DFT results

According to HISS, a (10-11) film of Fr2BiF6 (about 8 Å thick (on the ordered crystal's own axes), with Br for the outermost F) (remark: doubtful) has a work function of 6.82 eV.
According to rVV10, a two-dimensional (2D) nanosheet of TlRuOCl₄ [C2/m, no. 12] (1-layer) has a work function of 6.86 eV.
At the TM level, a neutral Se-on-In antisite in a sheet of InSb2Se (36-atom cell) (remark: doubtful) shows a work function of 5.33 eV.
At the PBEsol level, the (111) surface plane of L12-ordered Cu₃Ag (8.6 Å slab) shows a work function of 4.84 eV.
At the r2SCAN+D3(BJ) level, the (110) surface of ScRuIn [I4mm] (11.8 Å film) shows a work function of 4.17 eV.
At the r²SCAN level, the (10-10) surface plane of BiIrY [P-62m, no. 189] (19.7 Å slab) shows a work function of 3.24 eV.
According to r²SCAN, the (11-20) surface of PdNi7 [R-3m] (6.3 Å film) has a work function of 4.45 eV.
According to PBEsol, the (100) surface of CaMgAg5 [I-4m2] (7.1 Å film) has a work function of 4.10 eV.
According to PBEsol, a thin (100)-oriented layer of Zn₂Ca₂Sr (film thickness ~9 Å, plane indexed on the ordered lattice, Li replacing the outermost Ca atoms) has a work function of 2.77 eV.
At the HSE06 level, the (101) surface of BaFe2Si2 [I4/mmm] (7.6 Å film) (remark: doubtful) shows a work function of 3.23 eV.
At the HSE06 level, the (11-20) surface plane of MoScO₂ [R-3m, no. 166] (4.5 Å slab) (remark: doubtful: a missing or small moment may come from starting with too little spin, or none) shows a work function of 2.47 eV.
According to HSE06, the (001) surface plane of Sn₆Ni₄Y [I-42m, no. 121] (9.3 Å slab) has a work function of 4.63 eV.